DFT results

Formula & Space group & Functional & Result \\
\hline
rhombohedral Au$_{6}$Zn$_{8}$Ga & R$\bar{3}$ & r²SCAN & C$_{15}$ 8.5 GPa \\
rhombohedral Li$_{6}$UO$_{6}$ & R$\bar{3}$m & r²SCAN & incompressibility 84 GPa \\
tetragonal Ti$_{8}$CuAg$_{3}$ & P4/mmm & r²SCAN & bare plasma frequency ω$_{pl}$ 3.01 eV; Fermi-surface rms average of v$_{F}$ 3.31 ×10⁵ m/s; product of resistivity and mean free path 19.8 ×10⁻¹⁶ Ω m²; min. plasma freq. 2.33 eV; highest plasma frequency ω$_{p}$ in any direction 3.29 eV; product of resistivity and electron mean free path along the most favourable axis 16.6 ×10⁻¹⁶ Ω m² \\
tetragonal Sr$_{4}$AsP$_{2}$ & I$\bar{4}$2d & r²SCAN+rVV10 & ħω_p (intraband, unscreened) 1.65 eV; lowest plasmon energy 1.38 eV; optical transparency window width ΔE above the plasmon 0.00 eV; solar-weighted absorptance of an optically thick sample 72 %; visible transmittance T$_{vis}$ at a film thickness of 10 nm 88 %; spectral extent of optical hyperbolicity 0.00 eV \\
Ag3Al & Pmmn & r²SCAN & average volume per atom 16.6 Å3/atom \\
monoclinic Se$_{3}$S$_{2}$ & Cc & r²SCAN+rVV10 & energy above the convex hull 121 meV per atom; cohesive energy of the solid 2.73 eV atom⁻¹; ρ$_{calc}$ 3.08 g cm⁻³ \\
monoclinic V(C$_{4}$O$_{4}$)F·2H$_{2}$O & P2$_{1}$/c & r²SCAN+U+rVV10 & magnetic moment per atom 0.00 μ_B/atom \\
rhombohedral Sc$_{4}$Cu$_{2}$AuZn & R$\bar{3}$m & r²SCAN & scandium 3d occupation number per atom 2.0; normalized first moment of the occupied Sc 3d projected density of states about E$_{F}$ -1.92 eV; copper 3d occupation number per atom 9.7; normalized first moment of the occupied Cu 3d projected density of states about E$_{F}$ -3.21 eV; gold 5d occupation number per atom 9.5; normalized first moment of the occupied Au 5d projected density of states about E$_{F}$ -5.51 eV \\